DFT results

Q: What does LDA give for the Sc-Fe-Co compound Sc2FeCo3 (space group R-3m, rhombohedral) (-1.6% biaxial strain in the (0001) plane) (remark: doubtful)?
A: The E_MAE (easy axis > 0) is -0.028 meV per atom, the volumetric magnetocrystalline anisotropy Kmc (positive for easy axis, negative for easy plane) is -0.367 MJ/m³, the orbital moment m_orb of the most strongly magnetic element is 0.044 Bohr magnetons, the strain energy per atom is 6.334 meV per atom and the average in-plane stress (tensile positive) is -5.058 GPa.

Task: estimate the PBEsol result for the Co-Ag-Cu compound Co2AgCu (space group P4mm, tetragonal) (remark: doubtful).
Answer: E_MAE (easy axis > 0) -0.106 meV per atom and volumetric magnetocrystalline anisotropy Kmc (positive for easy axis, negative for easy plane) -1.386 MJ/m³

Task: estimate the PBEsol result for Pt3Ni4Cu (space group I4/mmm) (at 10 GPa) (remark: doubtful).
Answer: E_MAE (easy axis > 0) 0.512 meV per atom and volumetric magnetocrystalline anisotropy Kmc (positive for easy axis, negative for easy plane) 6.894 MJ/m³

Task: estimate the PBEsol result for Fe4Ir (space group I4/m) (remark: doubtful).
Answer: E_MAE (easy axis > 0) 0.576 meV per atom and volumetric magnetocrystalline anisotropy Kmc (positive for easy axis, negative for easy plane) 7.825 MJ/m³

Task: estimate the PBEsol result for the Fe-Pb compound FePb (space group P6/mmm, hexagonal) (remark: doubtful).
Answer: E_MAE (easy axis > 0) -0.958 meV per atom, volumetric magnetocrystalline anisotropy Kmc (positive for easy axis, negative for easy plane) -8.032 MJ/m³ and orbital moment m_orb of the most strongly magnetic element 0.087 Bohr magnetons

Task: estimate the PBEsol result for the Cr-Cu compound CrCu5 (space group Cmmm, orthorhombic) (remark: doubtful).
Answer: E_MAE (easy axis > 0) -0.011 meV per atom and volumetric magnetocrystalline anisotropy Kmc (positive for easy axis, negative for easy plane) -0.144 MJ/m³

Task: estimate the PBEsol result for Co3PtN (cobalt platinum nitride) (space group P-4m2, tetragonal) (remark: not the ground state; doubtful).
Answer: E_MAE (easy axis > 0) -0.475 meV per atom and volumetric magnetocrystalline anisotropy Kmc (positive for easy axis, negative for easy plane) -7.286 MJ/m³

Task: estimate the PBEsol result for the Co-Ru-Cu compound CoRu2Cu (space group P4/mmm, tetragonal) (remark: doubtful).
Answer: E_MAE (easy axis > 0) -0.030 meV per atom and volumetric magnetocrystalline anisotropy Kmc (positive for easy axis, negative for easy plane) -0.392 MJ/m³

Q: What does rVV10 give for NbCoSe2 (niobium cobalt selenide) (space group P-4m2, tetragonal) (+2.4% biaxial strain in the (001) plane) (remark: doubtful)?
A: The E_MAE (easy axis > 0) is -0.041 meV per atom.

Task: estimate the PBEsol result for the Sc-Co-In compound Sc3CoIn2 (space group P4/mmm, tetragonal) (at 5 GPa) (remark: doubtful: differences from other cells or methods may come from unequal k-meshes, smearings or other settings).
Answer: E_MAE (easy axis > 0) 0.000 meV per atom and volumetric magnetocrystalline anisotropy Kmc (positive for easy axis, negative for easy plane) -0.001 MJ/m³

Task: estimate the PBEsol result for the V-Au-Ag compound VAu5Ag2 (space group I4/mmm, tetragonal) (remark: doubtful).
Answer: E_MAE (easy axis > 0) 0.239 meV per atom and volumetric magnetocrystalline anisotropy Kmc (positive for easy axis, negative for easy plane) 2.312 MJ/m³

Q: What does PBEsol give for PdNi2 (space group P-3m1) (+1.5% biaxial strain in the (0001) plane, other dimensions held) (remark: doubtful)?
A: The E_MAE (easy axis > 0) is 0.109 meV per atom and the volumetric magnetocrystalline anisotropy Kmc (positive for easy axis, negative for easy plane) is 1.411 MJ/m³.